DFT results

ωB97M-V/C-PCM//B3LYP-D4 predicts that HCl-mediated Y–O bond scission in the Y2O3 model cluster Y(OH)2(H2O)-OY(OH)2(H2O) in water (3 additional explicit water molecules, 1 M preassociated etchant, incoming ligand binds to the metal first) (remark: this method missed its lab check; the change with temperature is unreliable; the metal has fewer neighbors than in many solids, so may react far more easily than its film; the metal may hold too few waters; ωB97M-V's barriers on metals are below measured ones; forms with a further bridge, which can be much lower, were left out) has a log10 of the Eyring rate constant per bond (s⁻¹) at 80 °C and 1 M preassociated etchant of 5.1.
DLPNO-CCSD(T)/CBS//B3LYP-D4 plus ωB97M-V/SMD solvation predicts that the reaction SiH(SiH3)(OH)-SiH3 + HF2⁻ (Si-Si cleavage, aqueous, Si cluster model) (associative pathway, 3 additional explicit waters, etchant concentration 1 mol/L) (remark: this method missed its lab check; the change with temperature is unreliable) has a log10 of the Eyring rate constant per bond (s⁻¹) at 80 °C and 1 M etchant of 0.3.